Relaxed structures from a DFT study of interstitial C near the interface of Al2O3 on 4H-SiC(0001)

They can include metastable forms and reference structures, such as a clean host or a free molecule. Learned potentials proposed many of the starting structures, and made any amorphous part.

A periodic cell (Al50C76H4O81Si75), relaxed in r2SCAN:
286
Lattice="11.0974 0 0 -0.4268 11.0892 0 0.2194 0.2714 24.2736" pbc="T T T"
C 8.168 0.778 0.12
C 10.313 3.059 0.22
C 7.301 3.726 0.218
C 4.268 4.418 0.177
C 6.475 6.635 0.221
C 0.426 8.187 0.21
C 5.577 9.608 0.178
C 0.045 0.072 0.292
C 5.162 1.495 0.314
C 3.416 7.493 0.267
C 8.668 8.894 0.256
C 2.575 10.458 0.275
C 2.2 2.316 0.377
C 1.279 5.215 0.377
C 9.447 5.958 0.429
Si 6.475 0.244 0.798
Si 8.594 2.499 0.79
Si 5.594 3.248 0.838
Si 4.727 6.168 0.757
Si 6.881 8.379 0.785
Si 0.445 1.82 0.882
Si 7.718 5.427 0.901
Si 1.692 6.994 0.863
Si 3.911 9.186 0.889
Si 0.862 9.877 0.879
Si 8.988 10.662 0.852
Si 3.478 1.051 0.977
Si 2.625 4.033 1.002
Si 9.903 7.677 0.984
Si 10.692 4.717 1.051
C 6.457 0.272 2.724
C 8.588 2.496 2.728
C 4.723 6.199 2.703
C 6.895 8.413 2.71
C 3.459 1.033 2.825
C 0.479 1.778 2.782
C 5.589 3.243 2.75
C 7.72 5.445 2.789
C 1.739 6.94 2.775
C 9.87 7.68 2.841
C 3.877 9.178 2.77
C 0.903 9.901 2.775
C 9.011 10.643 2.755
C 2.605 3.998 2.851
C 10.706 4.713 2.884
Si 1.744 0.532 3.418
Si 9.857 1.277 3.394
Si 6.88 2.003 3.364
Si 3.901 2.762 3.435
Si 8.984 4.208 3.432
Si 6.005 4.969 3.385
Si 3.035 5.732 3.415
Si 8.148 7.177 3.402
Si 5.173 7.921 3.352
Si 2.174 8.664 3.406
Si 10.288 9.414 3.413
Si 7.304 10.136 3.372
Si 4.33 10.884 3.407
Si 0.898 3.484 3.463
Si 0.048 6.45 3.459
C 1.748 0.526 5.315
C 9.861 1.272 5.302
C 6.872 2.002 5.279
C 3.891 2.745 5.323
C 0.902 3.479 5.344
C 8.997 4.216 5.322
C 6.009 4.965 5.288
C 3.034 5.709 5.314
C 0.046 6.438 5.339
C 8.148 7.179 5.295
C 5.165 7.917 5.266
C 2.175 8.655 5.303
C 10.289 9.407 5.302
C 7.299 10.132 5.276
C 4.312 10.876 5.298
Si 6.446 0.274 5.908
Si 3.46 1.017 5.932
Si 0.47 1.754 5.942
Si 8.57 2.495 5.929
Si 5.602 3.24 5.926
Si 2.613 3.978 5.945
Si 7.717 5.457 5.924
Si 4.742 6.197 5.925
Si 1.753 6.93 5.946
Si 9.855 7.678 5.925
Si 6.868 8.408 5.911
Si 3.885 9.146 5.918
Si 0.899 9.884 5.931
Si 9.003 10.63 5.912
Si 10.709 4.71 5.951
C 6.433 0.265 7.79
C 3.459 1.011 7.826
C 0.475 1.748 7.85
C 8.564 2.492 7.826
C 5.602 3.238 7.816
C 2.611 3.966 7.84
C 10.712 4.703 7.845
C 7.728 5.458 7.806
C 4.742 6.189 7.816
C 1.75 6.913 7.829
C 9.857 7.677 7.802
C 6.865 8.402 7.796
C 3.876 9.14 7.81
C 0.902 9.87 7.822
C 9.001 10.627 7.798
Si 8.126 0.752 8.424
Si 5.174 1.508 8.445
Si 10.265 2.979 8.446
Si 9.43 5.963 8.446
Si 8.567 8.899 8.436
Si 5.587 9.623 8.441
Si 10.713 11.088 8.423
Si 2.202 2.243 8.46
Si 7.297 3.754 8.464
Si 4.321 4.465 8.461
Si 1.331 5.191 8.478
Si 6.451 6.679 8.458
Si 3.457 7.411 8.453
Si 0.465 8.138 8.456
Si 2.606 10.375 8.465
C 8.1 0.741 10.295
C 5.171 1.514 10.319
C 9.452 5.98 10.311
C 6.46 6.67 10.348
C 3.445 7.393 10.341
C 0.472 8.123 10.345
C 8.563 8.912 10.311
C 5.573 9.603 10.323
C 10.719 11.075 10.341
C 2.201 2.232 10.437
C 10.248 2.958 10.391
C 7.301 3.777 10.374
C 4.311 4.451 10.353
C 1.335 5.164 10.38
C 2.602 10.377 10.371
Si 0.465 1.723 10.708
Si 8.48 2.451 10.903
Si 3.876 9.103 10.942
Si 8.959 10.633 10.906
Si 6.396 0.228 10.969
Si 3.517 0.991 11.03
Si 5.597 3.236 10.966
Si 2.629 3.976 11.028
Si 10.699 4.739 10.964
Si 7.787 5.52 11.029
Si 4.754 6.184 10.96
Si 1.748 6.887 10.987
Si 9.845 7.707 10.981
Si 6.86 8.396 10.989
Si 0.908 9.822 10.975
H 4.726 6.172 12.448
O 8.228 2.312 12.518
O 10.623 4.773 12.543
O 9.049 10.794 12.523
O 6.2 0.147 12.574
O 5.564 3.207 12.615
O 1.822 6.847 12.642
O 9.723 7.931 12.623
O 6.896 8.283 12.589
O 3.773 9.142 12.581
O 0.832 9.617 12.605
O 3.701 1.021 12.693
O 2.768 3.96 12.7
O 8.064 5.709 12.659
H 0.946 1.012 12.908
Al 4.341 10.639 13.458
Al 8.13 7.549 13.596
Al 9.313 1.205 13.676
Al 9.283 4.485 13.664
Al 1.943 8.445 13.738
Al 10.214 9.525 13.725
Al 4.037 2.835 13.794
Al 6.915 2.59 13.856
C 0.78 1.037 14.019
Al 2.54 5.388 13.978
O 9.973 2.855 14.082
O 10.693 0.256 14.405
O 7.702 4.027 14.572
O 8.713 9.022 14.618
O 2.842 9.991 14.616
O 7.878 1.164 14.681
O 5.445 2.212 14.771
O 3.938 4.468 14.802
O 2.82 7.06 14.761
O 0.415 8.717 14.797
Al 0.429 2.826 14.854
O 1.194 4.518 14.932
Al 2.172 0.277 15.027
O 9.763 5.511 15.052
O 5.188 10.473 15.131
O 3.144 1.746 15.161
O 7.57 6.956 15.249
Al 7.05 0.208 15.835
Al 7.857 5.279 15.809
Al 0.148 5.544 15.986
Al 3.914 9.615 16.128
Al 4.632 1.518 16.201
Al 8.153 8.495 16.229
Al 4.477 4.484 16.478
Al 2.851 7.192 16.516
O 0.743 10.832 16.526
O 10.933 2.433 16.553
Al 0.399 8.646 16.603
O 0.995 6.914 16.695
O 6.282 4.507 16.813
O 4.574 8.003 16.828
O 2.349 8.906 16.895
O 7.353 10.088 16.907
O 6.317 1.389 16.994
O 9.717 8.55 17.146
O 3.521 11.125 17.06
O 4.199 2.912 17.304
O 8.914 5.13 17.312
O 3.265 5.595 17.318
Al 0.281 1.015 17.501
O 0.346 4.722 17.631
Al 6.799 2.969 17.705
Al 10.023 3.604 17.717
O 7.321 7.497 17.735
Al 1.955 10.501 17.875
O 8.511 2.661 18.059
Al 5.653 7.797 18.225
O 1.879 1.197 18.372
Al 1.862 5.221 18.417
Al 8.682 6.537 18.367
O 9.72 11.262 18.506
Al 3.321 2.202 18.639
O 0.59 9.148 18.587
Al 7.092 10.361 18.684
O 5.533 9.505 18.899
Al 9.905 9.174 18.956
O 10.634 2.645 19.189
O 2.378 3.627 19.24
Al 9.165 1.491 19.363
O 6.188 3.488 19.394
O 9.838 7.317 19.433
O 2.664 10.073 19.412
O 4.605 1.215 19.53
O 5.382 6.48 19.526
O 7.387 0.848 19.573
O 8.192 9.372 19.601
O 1.666 6.48 19.696
Al 4.299 10.5 19.684
O 8.167 5.548 19.762
Al 1.775 8.45 19.819
Al 6.507 5.143 19.945
Al 1.005 2.861 20.089
Al 5.942 2.068 20.467
O 3.397 8.157 20.568
Al 9.439 6.321 20.921
O 10.215 9.74 20.943
O 1.513 1.394 21.038
Al 4.421 6.909 21.055
O 9.627 1.199 21.185
O 0.657 4.194 21.181
Al 1.492 5.826 21.428
Al 8.527 9.212 21.391
O 4.522 10.339 21.449
Al 11.158 0.297 21.483
O 1.367 9.065 21.522
O 4.425 2.584 21.62
O 3.413 5.492 21.605
O 8.276 7.426 21.702
O 7.206 2.35 21.815
O 6.462 5.165 21.784
O 11.009 6.847 21.757
O 5.722 7.891 21.864
O 9.241 4.707 22.027
Al 3.029 9.338 22.023
O 7.28 10.375 21.972
Al 2.988 1.454 22.114
Al 8.272 0.958 22.369
Al 7.656 3.969 22.525
Al -0.005 8.527 22.533
Al 5.765 9.61 22.483
Al 3.923 4.078 22.614
Al 6.888 6.8 22.564
Al 10.834 4.201 22.729
O 2.741 10.965 23.025
O 0.376 0.355 23.142
O 3.5 8.036 23.113
O 9.372 9.15 23.115
O 2.591 2.818 23.178
O 1.224 5.246 23.222
H 5.355 1.761 23.494
H 9.72 6.275 23.615

A periodic cell (Al50C76H4O81Si75), relaxed in r2SCAN:
286
Lattice="11.0974 0 0 -0.4268 11.0892 0 0.2194 0.2714 24.2736" pbc="T T T"
C 8.174 0.774 0.119
C 10.322 3.053 0.209
C 7.31 3.724 0.206
C 4.276 4.414 0.168
C 6.479 6.632 0.218
C 0.434 8.18 0.21
C 5.582 9.605 0.173
C 0.052 0.067 0.287
C 5.171 1.491 0.307
C 3.422 7.488 0.258
C 8.676 8.889 0.252
C 2.58 10.453 0.276
C 2.208 2.311 0.369
C 1.287 5.207 0.365
C 9.455 5.953 0.42
Si 6.482 0.241 0.798
Si 8.603 2.497 0.784
Si 5.604 3.245 0.832
Si 4.734 6.164 0.754
Si 6.888 8.376 0.78
Si 8.996 10.659 0.849
Si 0.454 1.815 0.878
Si 7.726 5.425 0.895
Si 1.701 6.986 0.858
Si 3.918 9.181 0.887
Si 0.868 9.872 0.879
Si 3.487 1.047 0.973
Si 2.634 4.028 0.996
Si 10.701 4.712 1.04
Si 9.909 7.671 0.984
C 6.47 0.269 2.718
C 8.602 2.494 2.719
C 5.603 3.241 2.741
C 4.735 6.198 2.696
C 6.908 8.412 2.703
C 9.024 10.64 2.748
C 3.473 1.031 2.818
C 0.492 1.776 2.773
C 2.619 3.997 2.841
C 7.733 5.444 2.781
C 1.752 6.938 2.766
C 9.882 7.678 2.837
C 3.89 9.175 2.763
C 0.914 9.898 2.77
C 10.72 4.712 2.873
Si 5.187 7.919 3.347
Si 1.758 0.531 3.414
Si 9.872 1.275 3.389
Si 6.895 2.001 3.358
Si 3.915 2.761 3.428
Si 8.999 4.207 3.425
Si 6.02 4.968 3.378
Si 3.049 5.73 3.409
Si 8.162 7.176 3.399
Si 2.187 8.662 3.402
Si 10.301 9.412 3.412
Si 7.318 10.134 3.369
Si 4.344 10.882 3.403
Si 0.912 3.483 3.456
Si 0.062 6.448 3.453
C 1.767 0.526 5.304
C 9.88 1.271 5.291
C 6.891 2 5.268
C 3.91 2.747 5.311
C 0.92 3.479 5.332
C 9.016 4.215 5.312
C 6.029 4.966 5.278
C 3.052 5.711 5.304
C 0.065 6.44 5.33
C 8.167 7.181 5.29
C 5.185 7.918 5.258
C 2.194 8.656 5.296
C 10.307 9.408 5.298
C 7.318 10.132 5.271
C 4.332 10.877 5.29
Si 6.467 0.274 5.904
Si 3.478 1.019 5.925
Si 0.49 1.754 5.94
Si 8.592 2.492 5.922
Si 5.622 3.239 5.914
Si 2.63 3.98 5.936
Si 10.729 4.71 5.945
Si 7.738 5.457 5.915
Si 4.761 6.199 5.915
Si 1.772 6.934 5.94
Si 9.876 7.68 5.923
Si 6.887 8.41 5.908
Si 3.906 9.148 5.911
Si 0.917 9.887 5.928
Si 9.022 10.633 5.913
C 6.459 0.266 7.788
C 3.481 1.016 7.811
C 0.5 1.75 7.829
C 8.593 2.489 7.811
C 5.629 3.24 7.801
C 2.634 3.971 7.821
C 10.737 4.706 7.83
C 7.755 5.46 7.795
C 4.767 6.194 7.803
C 1.773 6.921 7.825
C 9.882 7.68 7.801
C 6.888 8.406 7.795
C 3.903 9.144 7.803
C 0.923 9.876 7.813
C 9.025 10.63 7.799
Si 8.153 0.757 8.427
Si 5.196 1.51 8.428
Si 10.301 2.973 8.448
Si 7.334 3.75 8.442
Si 4.344 4.467 8.435
Si 9.459 5.961 8.439
Si 6.478 6.678 8.445
Si 3.482 7.418 8.441
Si 8.592 8.903 8.432
Si 5.611 9.629 8.443
Si 2.626 10.381 8.446
Si 10.741 11.105 8.439
Si 2.214 2.248 8.464
Si 1.355 5.192 8.462
Si 0.49 8.151 8.455
C 8.129 0.746 10.313
C 5.202 1.521 10.303
C 10.289 2.961 10.342
C 7.348 3.772 10.349
C 4.35 4.46 10.327
C 9.482 5.979 10.311
C 6.491 6.667 10.335
C 3.474 7.402 10.333
C 8.587 8.909 10.312
C 5.598 9.61 10.341
C 2.628 10.384 10.344
C 10.745 11.09 10.328
C 2.227 2.25 10.389
C 1.364 5.171 10.37
C 0.5 8.138 10.359
Si 0.498 1.734 10.921
Si 8.556 2.464 10.889
Si 5.648 3.245 10.902
Si 10.725 4.712 10.94
Si 4.786 6.187 10.936
Si 3.891 9.118 10.93
Si 9.004 10.632 10.892
Si 6.417 0.244 10.98
Si 3.522 1.016 10.98
Si 2.667 3.974 10.989
Si 7.816 5.507 11.015
Si 1.775 6.889 10.962
Si 9.871 7.702 10.969
Si 6.885 8.39 10.984
Si 0.929 9.86 10.965
H 0.527 1.676 12.405
H 4.756 6.176 12.427
O 8.382 2.365 12.532
O 10.659 4.734 12.528
O 9.05 10.723 12.528
O 6.179 0.198 12.595
O 3.666 1.012 12.634
O 5.674 3.261 12.563
O 1.871 6.859 12.631
O 9.737 7.9 12.628
O 6.904 8.237 12.584
O 3.749 9.158 12.589
O 0.913 9.679 12.62
O 2.86 4.039 12.681
O 8.075 5.661 12.661
Al 4.233 10.742 13.427
Al 9.355 4.331 13.639
Al 8.099 7.424 13.578
Al 2.097 8.486 13.645
Al 9.523 1.101 13.716
Al 4.228 3.151 13.697
Al 10.055 9.468 13.677
Al 7.012 2.493 13.808
Al 2.564 5.502 13.94
O 10.218 2.731 14.063
O 10.373 11.136 14.427
O 7.985 1.088 14.64
O 7.814 3.894 14.591
O 8.644 8.909 14.622
O 2.752 10.024 14.603
O 5.469 2.284 14.711
C 1.955 1.577 14.841
O 4.034 4.636 14.766
O 2.843 7.146 14.751
O 0.443 8.886 14.832
Al 0.953 10.735 14.881
O 3.175 1.939 14.952
Al 0.546 2.968 14.985
O 1.269 4.647 14.967
O 9.8 5.387 15.044
O 7.568 6.843 15.245
O 5.077 10.679 15.159
Al 7.103 0.189 15.81
Al 7.923 5.193 15.791
Al 0.147 5.581 16.016
Al 4.729 1.443 16.104
Al 3.805 9.703 16.104
Al 8.097 8.412 16.234
Al 4.51 4.505 16.46
Al 2.842 7.243 16.508
O 10.908 2.451 16.588
O 0.98 6.965 16.667
Al 0.337 8.658 16.7
O 0.509 10.689 16.686
O 6.31 4.474 16.799
O 4.539 8.085 16.808
O 6.372 1.403 16.947
O 2.309 8.954 16.917
O 7.323 10.044 16.889
O 3.433 11.222 17.04
O 4.153 2.872 17.151
O 9.652 8.454 17.182
O 8.956 5.146 17.319
O 3.282 5.622 17.297
Al 0.182 1.019 17.567
O 0.385 4.735 17.642
Al 6.816 2.966 17.715
O 7.264 7.471 17.72
Al 10.038 3.633 17.76
Al 1.905 10.532 17.87
O 8.516 2.703 18.117
Al 5.608 7.824 18.215
O 1.828 1.205 18.337
Al 1.915 5.202 18.43
Al 8.656 6.552 18.365
Al 3.332 2.154 18.532
O 9.61 11.26 18.535
O 0.543 9.076 18.639
Al 7.097 10.357 18.683
O 5.514 9.526 18.892
Al 9.87 9.123 19.018
O 10.661 2.613 19.187
O 2.425 3.593 19.199
Al 9.13 1.506 19.405
O 6.144 3.489 19.375
O 2.629 10.09 19.398
O 4.597 1.214 19.488
O 5.347 6.491 19.518
O 9.816 7.286 19.46
O 7.362 0.851 19.567
O 8.146 9.321 19.615
O 8.131 5.544 19.749
O 1.692 6.464 19.697
Al 4.273 10.499 19.683
Al 1.763 8.447 19.832
Al 6.471 5.149 19.937
Al 1.05 2.834 20.067
Al 5.915 2.068 20.461
O 3.394 8.183 20.562
Al 9.423 6.294 20.931
O 10.185 9.745 20.92
O 1.52 1.369 21.025
Al 4.406 6.924 21.062
O 9.618 1.211 21.201
O 0.684 4.168 21.161
Al 1.497 5.81 21.426
Al 8.512 9.196 21.409
O 4.511 10.353 21.446
Al 11.147 0.29 21.483
O 1.352 9.066 21.529
O 4.424 2.568 21.612
O 3.418 5.489 21.6
O 8.275 7.407 21.721
O 7.199 2.35 21.799
O 6.451 5.16 21.778
O 11.013 6.831 21.751
O 5.723 7.897 21.854
O 9.251 4.684 22.003
Al 3.016 9.346 22.033
O 7.276 10.376 21.972
Al 2.986 1.445 22.112
Al 8.261 0.96 22.379
Al 7.655 3.965 22.514
Al 5.757 9.616 22.48
Al 3.931 4.072 22.609
Al 6.873 6.793 22.565
Al 0 8.498 22.551
Al 10.849 4.174 22.712
O 2.738 10.96 23.026
O 0.382 0.353 23.136
O 3.503 8.028 23.099
O 9.382 9.145 23.109
O 2.595 2.814 23.169
O 1.231 5.232 23.209
H 5.364 1.755 23.487
H 9.728 6.269 23.606

A periodic cell (Al50C76H4O81Si75, charge +1, net moment 1 μB), relaxed in r2SCAN:
286
Lattice="11.0974 0 0 -0.4268 11.0892 0 0.2194 0.2714 24.2736" pbc="T T T"
C 8.168 0.782 0.127
C 10.315 3.059 0.22
C 7.303 3.732 0.218
C 4.269 4.423 0.179
C 6.472 6.642 0.229
C 0.429 8.19 0.216
C 5.575 9.614 0.183
C 0.046 0.074 0.302
C 5.162 1.5 0.319
C 3.417 7.494 0.273
C 8.67 8.899 0.26
C 2.576 10.459 0.295
C 2.203 2.318 0.382
C 1.28 5.214 0.373
C 9.447 5.963 0.429
Si 6.474 0.251 0.807
Si 8.595 2.505 0.795
Si 5.596 3.254 0.844
Si 4.728 6.172 0.767
Si 6.881 8.386 0.792
Si 0.447 1.823 0.889
Si 7.718 5.434 0.907
Si 1.692 6.995 0.867
Si 3.912 9.189 0.901
Si 0.861 9.881 0.893
Si 8.988 10.667 0.861
Si 3.48 1.056 0.989
Si 2.626 4.037 1.006
Si 10.691 4.721 1.049
Si 9.902 7.682 0.991
C 6.455 0.281 2.73
C 8.587 2.505 2.731
C 4.722 6.208 2.709
C 6.894 8.424 2.716
C 3.459 1.042 2.833
C 0.478 1.788 2.785
C 5.589 3.252 2.753
C 7.719 5.455 2.793
C 1.736 6.949 2.776
C 9.867 7.69 2.845
C 3.876 9.187 2.777
C 0.899 9.909 2.784
C 9.008 10.652 2.761
C 2.605 4.008 2.853
C 10.705 4.723 2.883
Si 1.742 0.543 3.425
Si 9.856 1.287 3.399
Si 6.879 2.012 3.368
Si 3.9 2.772 3.44
Si 8.983 4.218 3.434
Si 6.004 4.978 3.389
Si 3.033 5.742 3.418
Si 8.146 7.188 3.408
Si 5.172 7.931 3.357
Si 2.172 8.674 3.411
Si 10.284 9.424 3.422
Si 7.301 10.147 3.381
Si 4.329 10.894 3.416
Si 0.896 3.495 3.464
Si 0.046 6.46 3.461
C 1.745 0.541 5.318
C 9.858 1.285 5.304
C 6.869 2.013 5.282
C 3.888 2.761 5.326
C 0.898 3.494 5.343
C 8.994 4.228 5.322
C 6.006 4.978 5.292
C 3.029 5.726 5.315
C 0.042 6.455 5.339
C 8.144 7.195 5.303
C 5.163 7.933 5.271
C 2.172 8.672 5.307
C 10.282 9.423 5.312
C 7.294 10.149 5.287
C 4.309 10.892 5.308
Si 6.442 0.291 5.92
Si 3.453 1.034 5.936
Si 0.468 1.77 5.948
Si 8.567 2.505 5.93
Si 5.6 3.251 5.925
Si 2.607 3.996 5.943
Si 10.705 4.726 5.949
Si 7.716 5.47 5.923
Si 4.739 6.214 5.921
Si 1.747 6.95 5.945
Si 9.852 7.695 5.931
Si 6.864 8.426 5.917
Si 3.883 9.161 5.92
Si 0.893 9.902 5.934
Si 8.997 10.65 5.925
C 6.424 0.286 7.816
C 3.445 1.034 7.834
C 0.47 1.769 7.843
C 8.561 2.504 7.823
C 5.601 3.251 7.82
C 2.607 3.992 7.835
C 10.707 4.725 7.835
C 7.726 5.475 7.808
C 4.741 6.213 7.812
C 1.742 6.942 7.832
C 9.852 7.697 7.813
C 6.859 8.424 7.809
C 3.874 9.159 7.818
C 0.892 9.894 7.824
C 8.991 10.65 7.816
Si 8.119 0.777 8.447
Si 5.155 1.527 8.447
Si 10.268 2.994 8.448
Si 4.322 4.487 8.437
Si 9.429 5.978 8.447
Si 3.451 7.43 8.446
Si 8.562 8.92 8.442
Si 2.593 10.392 8.449
Si 10.708 11.123 8.444
Si 2.179 2.275 8.472
Si 7.306 3.766 8.453
Si 1.321 5.216 8.46
Si 6.452 6.697 8.452
Si 0.459 8.17 8.461
Si 5.581 9.644 8.457
C 8.08 0.767 10.348
C 10.248 2.986 10.337
C 4.333 4.485 10.326
C 9.45 5.995 10.323
C 6.465 6.689 10.342
C 3.437 7.414 10.342
C 8.553 8.926 10.325
C 10.706 11.112 10.333
C 5.134 1.538 10.355
C 2.179 2.294 10.429
C 7.315 3.786 10.366
C 1.325 5.204 10.362
C 0.463 8.164 10.37
C 5.56 9.627 10.364
C 2.588 10.392 10.362
Si 3.429 1.025 10.94
Si 0.437 1.76 10.919
Si 8.527 2.488 10.905
Si 5.618 3.271 10.915
Si 10.694 4.73 10.939
Si 4.764 6.211 10.94
Si 3.857 9.118 10.938
Si 8.966 10.646 10.901
Si 6.36 0.259 11
Si 2.644 4.049 10.984
Si 7.785 5.526 11.032
Si 1.732 6.916 10.969
Si 9.836 7.717 10.976
Si 6.856 8.405 10.999
Si 0.88 9.881 10.979
H 0.425 1.683 12.391
H 4.755 6.211 12.43
O 10.652 4.721 12.53
O 9.025 10.728 12.541
O 6.048 0.241 12.615
O 8.401 2.403 12.563
O 5.674 3.261 12.586
O 2.895 4.258 12.638
O 1.802 6.9 12.643
O 9.711 7.91 12.638
O 6.873 8.262 12.603
O 3.718 9.119 12.605
O 0.879 9.722 12.644
O 3.368 0.801 12.725
O 8.036 5.683 12.674
Al 4.244 10.612 13.497
Al 8.071 7.418 13.577
Al 9.524 1.097 13.712
Al 4.272 3.321 13.725
Al 9.404 4.267 13.668
Al 2.043 8.479 13.657
Al 10.016 9.465 13.683
C 3.084 1.735 13.793
Al 7.007 2.499 13.845
Al 2.551 5.544 13.923
O 10.296 2.685 14.083
O 1.877 1.479 14.436
O 10.356 11.128 14.446
O 7.973 1.077 14.627
O 7.853 3.872 14.618
O 8.609 8.921 14.628
O 2.742 10.049 14.62
O 2.842 7.161 14.748
O 5.454 2.352 14.794
O 4.035 4.704 14.816
O 0.446 8.882 14.825
Al 0.941 10.736 14.815
Al 0.667 2.827 14.964
O 1.331 4.524 14.958
O 9.85 5.335 15.062
O 5.125 10.61 15.171
O 7.612 6.821 15.258
Al 7.992 5.182 15.8
Al 6.729 11.23 15.815
Al 0.212 5.502 16.008
Al 3.827 9.678 16.126
Al 4.84 1.446 16.184
Al 8.123 8.391 16.249
Al 4.531 4.494 16.495
Al 2.868 7.22 16.513
O 11.05 2.417 16.568
O 1.006 6.927 16.629
O 0.602 10.756 16.619
Al 0.365 8.625 16.688
O 6.324 4.435 16.829
O 4.559 8.067 16.818
O 2.325 8.934 16.901
O 7.359 10.021 16.911
O 6.446 1.383 16.97
O 3.457 11.233 16.988
O 4.069 2.833 17.083
O 9.688 8.454 17.168
O 8.989 5.114 17.338
O 3.307 5.611 17.325
Al 0.248 1.013 17.604
O 0.434 4.71 17.65
Al 6.9 2.96 17.744
Al 10.107 3.602 17.747
O 7.292 7.45 17.726
Al 1.934 10.521 17.852
O 8.597 2.665 18.095
Al 5.635 7.808 18.23
O 1.876 1.163 18.383
Al 8.682 6.527 18.378
Al 3.344 2.14 18.548
Al 1.947 5.19 18.463
O 9.665 11.219 18.532
O 0.571 9.091 18.611
Al 7.117 10.343 18.698
O 5.536 9.516 18.895
Al 9.893 9.13 19.014
O 10.735 2.553 19.151
O 2.457 3.578 19.222
Al 9.177 1.467 19.404
O 6.182 3.479 19.378
O 2.682 10.057 19.355
O 4.637 1.208 19.469
O 5.362 6.486 19.529
O 9.84 7.282 19.457
O 7.406 0.846 19.555
O 8.168 9.311 19.619
O 1.704 6.466 19.701
Al 4.302 10.488 19.7
O 8.15 5.535 19.76
Al 1.785 8.453 19.832
Al 6.489 5.147 19.952
Al 1.079 2.825 20.097
Al 5.925 2.072 20.479
O 3.402 8.179 20.585
Al 9.439 6.3 20.941
O 10.198 9.737 20.929
O 1.541 1.36 21.047
Al 4.416 6.922 21.082
O 9.642 1.207 21.199
O 0.682 4.171 21.16
Al 1.502 5.816 21.44
Al 8.52 9.195 21.417
Al 11.168 0.279 21.498
O 1.362 9.094 21.521
O 4.515 10.359 21.458
O 4.43 2.564 21.612
O 3.422 5.485 21.605
O 8.282 7.406 21.723
O 7.213 2.351 21.802
O 6.457 5.162 21.786
O 11.029 6.845 21.754
O 5.732 7.904 21.863
O 9.259 4.689 22.013
O 7.281 10.382 21.969
Al 3 1.44 22.138
Al 3.022 9.344 22.053
Al 8.277 0.962 22.386
Al 7.663 3.969 22.528
Al 5.766 9.622 22.494
Al 3.933 4.073 22.622
Al 6.882 6.799 22.578
Al 0.006 8.515 22.551
Al 10.851 4.175 22.723
O 2.744 10.957 23.045
O 3.502 8.022 23.112
O 9.378 9.153 23.115
O 0.379 0.356 23.151
O 2.603 2.815 23.179
O 1.231 5.231 23.215
H 5.357 1.763 23.498
H 9.718 6.277 23.615
